Computed values

Q: What does revTPSS give for ScRuZn₂ in I4/mmm, #139?
A: The near-Fermi-level density of states (DOS, window half-width ≈ 0.2 eV) is 0.361 states/eV per atom and the average Fermi velocity is 6.105 10⁵ m/s.

Q: What does r2SCAN give for Zn2Pt5Cu in I4/mmm (remark: doubtful)?
A: The near-Fermi-level density of states (DOS, window half-width ≈ 0.2 eV) is 0.543 states/eV per atom.